Computed values

Crystal, Space group, Case, Functional, Remark, Result
rhombohedral molybdenum disulfide, -, "Sn replacing S (Sn(S)), 3a site, CN = 3 (Mo), d_avg = 2.40 Å", r²SCAN+rVV10, this charge state isn't settled, Bader charge on Sn for defect charge state q = +1 0.78 e; Bader charge on Sn for defect charge state q = 0 0.64 e
cubic strontium titanate, Pm-3m, Sn replacing Sr (Sn(Sr)), r²SCAN, -, Bader charge on Sn for defect charge state q = +2 2.47 e; Bader charge on Sn for defect charge state q = 0 1.45 e
c-boron arsenide, -, Sn replacing As (Sn(As)), r²SCAN, -, Bader charge on Sn for defect charge state q = 0 0.75 e; Bader charge on Sn for defect charge state q = -1 0.73 e
arsenic triselenide, C2/m, "Sn replacing As (Sn(As)), 4i Wyckoff site, 6 Se neighbours, mean distance 2.68 Å", r²SCAN+rVV10, -, Bader charge on Sn for defect charge state q = +1 1.37 e; Bader charge on Sn for defect charge state q = 0 1.21 e